We ran r2SCAN+rVV10 on Ru(0001) in contact with Li2O(111) and found that its equilibrium interface separation deq is 2.66 Å.

When Sc(0001) in contact with LaInO3(001) is calculated with r2SCAN+rVV10 (remark: the interface didn't stay intact), the equilibrium interface separation deq is -0.53 Å.

We ran r2SCAN+rVV10 on Mo(110) in contact with diamond-type C(111) and found that its equilibrium interface separation deq is 2.02 Å.

We ran r2SCAN+rVV10 on Ir(001) in contact with WO3(001) and found that its equilibrium interface separation deq is 2.03 Å.

We ran r2SCAN+rVV10 on Al(001) in contact with Ta-terminated tungsten carbide-type TaN(10−12) and found that its equilibrium interface separation deq is 1.78 Å.

We ran r2SCAN+rVV10 on Ni(111) on TiO2(101) (anatase structure) and found that its equilibrium interface separation deq is 1.62 Å.

When Ni(111) in contact with BaWO4(101) is calculated with r2SCAN+rVV10, the equilibrium interface separation deq is 2.22 Å.

We ran r2SCAN+rVV10 on Tl(0001) in contact with Mg2SiO4(100) and found that its equilibrium interface separation deq is 2.40 Å.

When Li(110) in contact with YOF(0001) is calculated with r2SCAN+rVV10, the equilibrium interface separation deq is 1.70 Å.

We ran r2SCAN+rVV10 on RuAl(110) on BaSO4(001) (baryte structure) and found that its equilibrium interface separation deq is 2.18 Å.

When Ru(0001) in contact with SrF2(111) is calculated with r2SCAN+rVV10, the equilibrium interface separation deq is 2.38 Å.

We ran r2SCAN+rVV10 on Pt(111) in contact with WO3(001) and found that its equilibrium interface separation deq is 1.95 Å.

When Au(001) in contact with rutile-type TiO2(101) is calculated with r2SCAN+rVV10, the equilibrium interface separation deq is 2.13 Å.

We ran r2SCAN+rVV10 on Rh(111) in contact with ZnO(11−20) and found that its equilibrium interface separation deq is 2.08 Å.

We ran r2SCAN+rVV10 on Ag(001) in contact with AlF3(10−10) and found that its equilibrium interface separation deq is 2.48 Å.

We ran r2SCAN+rVV10 on AgMg(110) in contact with MgF2(100) and found that its equilibrium interface separation deq is 2.19 Å.

When Cu(001) on LaAlO3(10−10) (rhombohedral perovskite structure) is calculated with r2SCAN+rVV10, the equilibrium interface separation deq is 1.42 Å.

When Pt(111) in contact with α-silicon nitride-type Si3N4(10−10) is calculated with r2SCAN+rVV10, the equilibrium interface separation deq is 1.94 Å.

When Cr(110) in contact with tetragonal zirconia-type ZrO2(001) is calculated with r2SCAN+rVV10, the equilibrium interface separation deq is 1.63 Å.

We ran r2SCAN+rVV10 on Pd(001) in contact with YF3(010) and found that its equilibrium interface separation deq is 2.22 Å.

When W(110) in contact with SrO(110) is calculated with r2SCAN+rVV10, the equilibrium interface separation deq is 2.30 Å.

We ran r2SCAN+rVV10 on Ir(111) in contact with MgTiO3(10−14) and found that its equilibrium interface separation deq is 1.84 Å.

We ran r2SCAN+rVV10 on Pd(111) in contact with La-terminated La2SiO5(010) and found that its equilibrium interface separation deq is 2.27 Å.

We ran r2SCAN+rVV10 on RuAl(110) on Pd2Si(10−11) (Fe2P structure) and found that its equilibrium interface separation deq is 1.81 Å.

We ran r2SCAN+rVV10 on Pd(001) on TiO2-ended BaTiO3(001) (cubic perovskite structure) and found that its equilibrium interface separation deq is 2.11 Å.

When Au(111) in contact with BaSO4(001) is calculated with r2SCAN+rVV10, the equilibrium interface separation deq is 2.50 Å.

We ran r2SCAN+rVV10 on Cu(001) in contact with LaOBr(001) and found that its equilibrium interface separation deq is 2.68 Å.

We ran r2SCAN+rVV10 on Au(001) in contact with LaOBr(001) and found that its equilibrium interface separation deq is 2.98 Å.

When Os(0001) in contact with Nb2O5(111) is calculated with r2SCAN+rVV10, the equilibrium interface separation deq is 1.93 Å.

When Os(0001) on HfO2(101) (tetragonal zirconia structure) is calculated with r2SCAN+rVV10, the equilibrium interface separation deq is 2.07 Å.

When Hf(0001) in contact with polar orthorhombic hafnia-type ZrO2(110) is calculated with r2SCAN+rVV10, the equilibrium interface separation deq is 1.11 Å.

When Ag(111) in contact with Mg-terminated KMgF3(001) is calculated with r2SCAN+rVV10, the equilibrium interface separation deq is 2.92 Å.